First-principles data

Task: estimate the PBE result for MgNiGa4 in I4/mcm.
Answer: volume per atom 17.0 Å3/atom

Task: estimate the r2SCAN result for LiAsF6 in R-3 (remark: doubtful: two programs disagree under PBEsol).
Answer: volume per atom 11.2 Å3/atom

Q: What does r²SCAN+rVV10 give for LaYNb2O8 in C2?
A: The E_f is -3.49 eV atom⁻¹.

Q: What does WC give for SiGe in R-3m (on the lattice of SiSn) (remark: doubtful)?
A: The density of states within about 0.2 eV of the Fermi energy is 0.045 states/eV per atom.

Q: What does LDA give for ordered ZrSe1.5Te0.5 in Cm (-1% biaxial strain in the (100) plane)?
A: The calculated VBM–CBM gap is 0.00 eV.

Q: What does GLLB-SC give for hexagonal ZnSe (-1% biaxial strain in the (0001) plane)?
A: The calculated min. direct gap is 2.151 eV.
As measured, unstrained ZnSe (wurtzite, P63mc) has a band gap of 2.79 eV (0 K).

Q: What does PBEsol+D3 give for Li3Bi in P63/mmc?
A: The volume per atom is 19.8 Å3/atom.

Q: What does PBEsol give for Sc3InGaN5 in Cm?
A: The conduction-band effective mass is 0.46 m0.

Q: What does LAK give for W3Hf5Si6Ge2 in Pmm2?
A: The volume per atom is 17.2 Å3/atom.

Q: What does r2SCAN give for NbWO4 in Cmmm?
A: The density of states within about 0.2 eV of the Fermi energy is 0.464 states/eV per atom.

Task: estimate the WC result for half-Heusler MgCuSb in F-43m (-1.5% biaxial strain in the (001) plane).
Answer: density of states within about 0.2 eV of the Fermi energy 0.138 states/eV per atom

Q: What does PET-OMat-S (machine-learned potential) give for ordered Al0.25Ga0.75As0.5Sb0.5 in P1 (P1 order with 42% unlike pairs)?
A: The E_f is -0.23 eV atom⁻¹.